DFT results

| compound | case | functional | remark | result |
|---|---|---|---|---|
| 4H-SiC(0001):OH (1 OH per top Si) | band of the Si-O stretch of OH bonded to Si (the lower in wavenumber of 2 such; 8 modes per cell) at the reacting site before the step O-H* + MoO2Cl2 → O-MoO2Cl* + HCl, 1.0 nm² cell | PBEsol | not checked against measurements; an idealized termination | IR intensity per cell with the field normal to the surface 0.9 km/mol |
| gallium zinc oxide (amorphous, 1 Ga per 1 Zn) | Zn atom (bonded to 4 O; 2.65 Å from the defect) at interstitial H (charge -1; as a hydroxyl; nearest metals Zn at 2.4 Å, Zn at 2.4 Å, Zn at 2.6 Å, Zn at 2.7 Å and Zn at 3.2 Å) | r2SCAN | such values missed their lab check; a learned potential made the glass; metals trap two of the electrons; includes a lasting rearrangement of the glass | ⁶⁷Zn quadrupolar coupling constant C_Q 20.4 MHz; asymmetry parameter η of the electric field gradient tensor 0.05 |